According to PET-MAD-S 1.6 (machine-learned potential), Ca2AsF (Pmmn) has a ΔH_f of -2.42 eV atom⁻¹.
According to r2SCAN+D3(BJ)-ATM, SrSnWO6 (#149) (remark: without LO-TO splitting) has a highest phonon wavenumber at q = 0 (without LO–TO splitting) of 785 cm^-1.
According to DFT (PBEsol), IrRuCuAl (#216) has a wavenumber of the lowest-lying optical phonon at the Brillouin zone centre (negative if imaginary) of 145.9 cm^-1, an electron-phonon coupling parameter of 0.453 and a 300 K electron mean free path of 3.746 nm.
According to r2SCAN meta-GGA, In2Al2AsSb3 (#25) has a ΔH_f of -0.29 eV atom⁻¹.
At the PET-OMAD-S+D3(BJ) (machine-learned potential) level, reidite (ZrSiO4) ((001) plane strained biaxially by +2.4%, remaining dimensions unchanged) shows an energy difference ΔE with respect to the unstrained lattice of 20.66 meV per atom and an average in-plane stress (tensile positive) of 13.56 GPa.
At the DFT-LDA level, Ga5AlN5As (#156) shows a mean atomic volume of 12.6 Å^3/atom.
Experimentally, W2C (Fe2N type, P63/mmc) has a resistivity of 81 μΩ cm. Experimentally, W2C (α) has a resistivity of 80 μΩ cm (298 K). At the DFT (PBEsol) level, ε-Fe2N-type W2C shows a ρ_ph(300 K) in the ab plane of 39.18 μΩ-cm, a phonon resistivity ρ_ph parallel to c at T = 300 K of 38.02 μΩ-cm, an electron-phonon coupling parameter of 0.929 and a 300 K electron mean free path of 2.705 nm.
According to PBEsol+D3(BJ), MgHgS2 (R-3m) has a static k value of 8.5.
At the DFT-LDA level, W2CrS4Se2 (#156) shows a m_h* (harmonic average over directions) of 0.965 m_e.
At the DFT (PBEsol) level, In4AlBi4Sb (#1) shows a mean atomic volume of 36.0 Å^3/atom.
According to OFR2, V2GaC (#166) (remark: doubtful: it includes the strain energy of another functional's geometry) has a ΔH_f of -0.53 eV atom⁻¹.
At the GFN1-xTB (tight binding) level, Al5P2As2Sb (#160) (at 6 GPa) shows a mean atomic volume of 20.5 Å^3/atom.